Computed values

Calculations on a Ga atom (bonded to 4 O; 2.76 Å from the defect) at an O vacancy holding one H (charge -1; as H on metal; the missing O was bonded to 1 In, 1 Ga and 1 Zn; nearest metals Zn at 2.2 Å, Ga at 2.2 Å, In at 2.5 Å, Ga at 2.8 Å and Zn at 3.1 Å) in In-Ga-Zn oxide (amorphous, 1:4:1 metal atomic ratio) with r²SCAN (remark: such values missed their lab check; a learned potential made the glass; it may ionize in a larger cell; metals trap two of the electrons, and in HSE06 such forms are almost never as stable as charge +1) yield a gallium-71 quadrupolar coupling C_Q of 17.0 MHz and a quadrupole asymmetry parameter η of 0.74.

Calculations on a Ga atom (bonded to 4 O; 3.46 Å from the defect) at an O vacancy holding one H (charge -1; as H on metal; the missing O was bonded to 1 In and 2 Ga; nearest metals Ga at 1.7 Å, In at 2.0 Å, Ga at 3.0 Å, Ga at 3.5 Å and Ga at 3.5 Å) in amorphous In-Ga oxide (In:Ga = 1:1) with r²SCAN (remark: such values missed their lab check; a learned potential made the glass; it may ionize in a larger cell; metals trap two of the electrons, and in HSE06 such forms are almost never as stable as charge +1; includes a lasting rearrangement of the glass) yield a gallium-71 quadrupolar coupling C_Q of -21.2 MHz and a quadrupole asymmetry parameter η of 0.79.

With HSE06 on r2SCAN geometries, we obtain for a Ga atom (bonded to 5 O at 1.90 to 2.19 Å) in Ga$_{2}$O$_{3}$ in the amorphous phase (quenched structure 7, no defects) (remark: such values missed their lab check; a learned potential made the glass) a gallium-71 quadrupolar coupling C_Q of 5.1 MHz.

With HSE06 on r2SCAN geometries, we obtain for a Ga atom (bonded to 5 O at 1.88 to 2.05 Å) in amorphous In-Ga oxide (In:Ga = 1:5) (defect-free, quenched sample 4) (remark: such values missed their lab check; a learned potential made the glass) a gallium-71 quadrupolar coupling C_Q of -19.0 MHz.

Calculations on a Ga atom (bonded to 4 O; 3.09 Å from the defect) at an O vacancy with one H 4.0 Å away (charge -1; as H on metal; the missing O was bonded to 2 Ga and 2 Zn; the metals nearest to the vacant site are Ga at 1.3 Å, Zn at 1.8 Å, Zn at 2.1 Å, Zn at 3.2 Å and Zn at 3.4 Å) in amorphous gallium-zinc oxide (1:1 Ga:Zn) with r²SCAN (remark: such values missed their lab check; a learned potential made the glass; metals trap two of the electrons) yield a gallium-71 quadrupolar coupling C_Q of -13.8 MHz and a quadrupole asymmetry parameter η of 0.41.

Calculations on a Ga atom (bonded to 4 O; 3.32 Å from the defect) at an O vacancy holding one H (charge -1; as H on metal; the missing O was bonded to 3 Ga; nearest metals Ga at 1.5 Å, Ga at 1.5 Å, Ga at 1.8 Å, Ga at 3.3 Å and Ga at 3.5 Å) in amorphous gallium-zinc oxide (5:1 Ga:Zn) with r²SCAN (remark: such values missed their lab check; a learned potential made the glass; metals trap two of the electrons) yield a gallium-71 quadrupolar coupling C_Q of 27.2 MHz and a quadrupole asymmetry parameter η of 0.69.

Calculations on a Ga atom (bonded to 5 O; 2.52 Å from the defect) at an O vacancy (charge +2; the missing O was bonded to 2 Ga and 1 Zn; nearest metals Zn at 2.4 Å, Ga at 2.5 Å, Ga at 2.8 Å, Ga at 2.9 Å and Zn at 3.3 Å) in amorphous gallium-zinc oxide (2:1 Ga:Zn) with r²SCAN (remark: such values missed their lab check; a learned potential made the glass) yield a gallium-71 quadrupolar coupling C_Q of 24.5 MHz and a quadrupole asymmetry parameter η of 0.52.

With r²SCAN, we obtain for a Ga atom (bonded to 4 O; 3.18 Å from the defect) at interstitial H (charge +1; as a hydroxyl; nearest metals Zn at 2.3 Å, Zn at 2.4 Å, Ga at 2.8 Å, Zn at 3.1 Å and Ga at 3.2 Å) in amorphous In-Ga-Zn oxide (In:Ga:Zn = 1:1:2) (remark: such values missed their lab check; a learned potential made the glass) a gallium-71 quadrupolar coupling C_Q of 20.1 MHz and a quadrupole asymmetry parameter η of 0.42.

With LAK on r2SCAN geometries, we obtain for a Ga atom (bonded to 4 O; 3.28 Å from the defect) at an O vacancy holding one H (charge +1; as H on metal; the missing O was bonded to 2 Ga and 1 Zn; nearest metals Ga at 1.7 Å, Zn at 2.2 Å, Ga at 2.2 Å, Zn at 2.8 Å and Ga at 3.2 Å) in In-Ga-Zn oxide (amorphous, 2:3:1 metal atomic ratio) (remark: such values missed their lab check; a learned potential made the glass; includes a lasting rearrangement of the glass) a gallium-71 quadrupolar coupling C_Q of 19.8 MHz.

Calculations on a Ga atom (bonded to 4 O; to 5 O without the defect; 3.63 Å from the defect) at interstitial H (charge -1; as H on metal; nearest metals Zn at 1.6 Å, In at 1.9 Å, Zn at 2.5 Å, Ga at 3.5 Å and Ga at 3.5 Å) in InGaZnO$_{4}$ in the amorphous phase with r²SCAN (remark: such values missed their lab check; a learned potential made the glass; usually not the lowest form at this charge) yield a gallium-71 quadrupolar coupling C_Q of -24.2 MHz and a quadrupole asymmetry parameter η of 0.87.

With HSE06 on r2SCAN geometries, we obtain for a Ga atom (bonded to 4 O; 3.68 Å from the defect) at an O vacancy (charge +2; the missing O was bonded to 1 Ga and 3 Zn; nearest metals Zn at 2.3 Å, Zn at 2.8 Å, Zn at 3.3 Å, Zn at 3.3 Å and Zn at 3.6 Å) in amorphous Ga-Zn oxide (Ga:Zn = 1:2) (remark: such values missed their lab check; a learned potential made the glass; includes a lasting rearrangement of the glass) a gallium-71 quadrupolar coupling C_Q of -21.8 MHz.

With LAK on r2SCAN geometries, we obtain for a Ga atom (with a share of the trapped electrons; neighbours O at 1.87, 1.92 and 1.92 Å; nearest metal In at 2.72 Å; 1.68 Å from the defect) at an O vacancy (charge 0; the missing O was bonded to 2 In and 1 Ga; nearest metals Ga at 1.7 Å, In at 1.9 Å, In at 2.4 Å, In at 3.0 Å and Ga at 3.1 Å) in amorphous indium-gallium oxide (2:1 In:Ga) (remark: such values missed their lab check; a learned potential made the glass; the sign means little, as η is near 1) a gallium-71 quadrupolar coupling C_Q of -17.7 MHz and a quadrupole asymmetry parameter η of 0.93.